DFT results

1. calcium gallium nitride (Ca₅Ga₂N₄) (space group P2₁/c, monoclinic), magnesium substitutional on calcium (site 3 of 3), 1 in every 20 substituted: vdW-DF2 (remark: doubtful: it includes the strain energy of another functional's geometry) substitution energy 0.8 eV
2. Sc₂Pd intermetallic (space group Fd3̄m, cubic), hafnium substitutional on scandium (14-fold site), 1 in every 16 substituted: r2SCAN meta-GGA lattice constant a 12.44 Å, change in volume per atom -0.170 %
3. strontium bismuth arsenide (SrBiAs) (space group Cmcm, orthorhombic), (001) surface, d_slab = 10.8 Å: r2SCAN meta-GGA surface energy 0.5 J/m2
4. Sr₅Tl₃ intermetallic (space group Fmmm, orthorhombic), tin substitutional on thallium (10-fold site), 1 in every 12 substituted: BEEF-vdW (remark: doubtful: it includes the strain energy of another functional's geometry) substitution energy -0.8 eV
5. rubidium magnesium manganese chloride (RbMgMnCl₆) (space group C2, monoclinic): MS1 net moment 0.4 μB/atom
6. radium lanthanum osmium oxide (Ra₂LaOsO₆) (space group Fm3̄m, cubic), neutral interstitial copper atom, supercell size: 30 atoms, reference: pure elements: HSE06 hybrid DFT (remark: not the ground state; doubtful: it includes the strain energy of another functional's geometry) defect formation energy 3.8 eV
7. yttrium molybdenum carbide (Y₃MoC₃) (space group Cmcm, orthorhombic), neutral yttrium vacancy (site 1 of 2), supercell size: 28 atoms, reference: pure elements: PET-OMAD-S (machine-learned potential) defect formation energy 4.5 eV
8. SrNiGa₃ intermetallic (space group I4mm, tetragonal), (100) surface, d_slab = 8.5 Å: DFT (PBEsol) surface energy 1.0 J/m2
9. Hf₅C₃Sn₂ (space group C2/m, monoclinic), phosphorus substitutional on carbon (site 2 of 2), 1 in every 9 substituted: optPBE-vdW (remark: doubtful: it includes the strain energy of another functional's geometry) substitution energy 0.8 eV
10. Ir₃Cu intermetallic (space group P4/mmm, tetragonal): HSE06 hybrid DFT energy of formation 0.1 eV/atom
11. zirconium cobalt germanide (ZrCoGe) (space group P4/nmm, tetragonal): DFT (PBEsol) energy of formation -0.8 eV/atom
12. Sc₈AsP₃Se₄ (space group R3̄m, rhombohedral): r2SCAN meta-GGA computed band gap 0.0 eV